Q: What does transition-state theory on optB88-vdW//r2SCAN+rVV10 give for the reaction O-H* + Ru(EtCp)(dmpd) → O-Ru(EtCp)* + Hdmpd (Ru(EtCp)(dmpd) = (2,4-dimethylpentadienyl)(ethylcyclopentadienyl)ruthenium) on methylated amorphous SiO2 with 2.8 Si-CH3/nm² and 1.4 OH/nm² (model of SiOCH) (1.45 nm² cell, gas at 10 Pa) (remark: r2SCAN+rVV10 missed its lab check on sticking probabilities; one patch of a glass that a learned potential made; the saddle may be that of another motion; the slab may have a lower form)?
A: The Arrhenius activation energy of the surface reaction starting from the adsorbed state at 250 °C is 1.25 eV, the base-10 logarithm of the unimolecular rate constant from the adsorbed state in s⁻¹ at 250 °C is 0.9, the log10 of the reverse rate constant in s⁻¹ at 250 °C is 3.9 and the log10 of the site-normalized forward reaction rate in s⁻¹ at 250 °C, treating the reaction as irreversible is -2.9.